VMo$_3$Cu$_4$Al$_4$ in No. 107
functional: r2SCAN
cell volume per atom: 14 A^3/atom

CoRh in Amm2
functional: HSE06
remark: doubtful
cell volume per atom: 13 A^3/atom